DFT results

monoclinic InGa₄BP₆ in Cm, #8; LAK (remark: doubtful: it includes the strain energy of another functional's geometry); formation enthalpy -0.36 eV atom⁻¹
tetragonal MgTi₄O₈ in I-4m2, #119, neutral native titanium interstitial (Tiᵢ), 26-atom cell, μ_i = μ_i(pure element); SevenNet-l3i5 (machine-learned potential); E_f -1.06 eV
tetragonal Sc₄Ge₂N in I4/mmm, #139; HSE06; computed band gap 0.00 eV
monoclinic K₂CdCl₄ in C2/m, #12, (100)-oriented surface, 22.9 Å thick film; optB88-vdW; IP 6.30 eV